Pt2Al3 in P-3m1, No. 164
functional: r2SCAN
bulk density of states at the Fermi energy: 0.167 states/(eV atom)